Simulation summary

compound  symmetry  functional  net magnetic moment [μB/atom]
La3Co4Si4  Immm  r2SCAN  0.00